Compound; System; Theory; Remark; Result
pseudomorphic V film on the bare MgO(100) surface; 3 monolayers; r²SCAN+rVV10; -; "E_vac − EF 3.64 eV; nearest-neighbour distance between first-layer atoms and substrate O atoms 2.11 Å; mean Bader charge per first-layer atom 0.12 e; magnitude of the Hirshfeld spin moment per top-layer atom 1.62 Bohr magnetons; top-layer εd relative to EF 0.88 eV"
hydroxylated ZrO2(-111) in the monoclinic phase, with 4.5 bridging OH/nm²; "MoO2Cl2 adsorbed on a full inhibitor layer of bis(dimethylamino)dimethylsilane (bound by SiMe2(NMe2)2 + H* → SiC4H12N* + C2H7N; 2.3 per nm²), 1.33 nm² cell, gas at 10 Pa"; transition-state theory on r²SCAN+rVV10; "not checked against measurements; the reference layer relaxed to a lower form; with estimated vibrations"; base-10 logarithm of the equilibrium fractional coverage of the intact adsorbate at 400 °C, without reactions -10.7